Calculated properties

intermetallic CaScPt2Al [I-4m2] by PET-MAD-S 1.6 (machine-learned potential) -> energy of formation -1.13 eV/atom
CdHgSeTe [Pmc21] by r²SCAN -> lattice constant a 4.504 Å, lattice constant b 7.762 Å, lattice constant c 7.369 Å
CsCrVCl6 [P312], neutral Li interstitial, 27-atom cell, from the pure elements by WC (remark: doubtful: it includes the strain energy of another functional's geometry) -> defect formation energy -1.97 eV
orthorhombic BaH4P2O8 by HSE -> computed widest gap near the Fermi level 7.569 eV, computed gap between filled and empty levels 7.569 eV
Y4PdAg2Ga [R-3m] by r²SCAN -> energy of formation -0.58 eV/atom
lanthanum copper gallium germanide La2Cu3GaGe4 [P-4m2], In_Ge (site 1 of 3), 1 in 16 by r²SCAN -> lattice constant a 4.269 Å, lattice constant c 10.29 Å, mean distance from the doped site to its 4 nearest neighbours 2.598 Å, change in volume per atom 0.803 %
In2Ga2P3As [P3m1], (11-20) slab, 10.1 Å film by HISS -> computed band gap 2.17 eV
intermetallic LiMoOsAl [F-43m], (110) slab, 8.5 Å film by vdW-DF-cx -> computed band gap 0.00 eV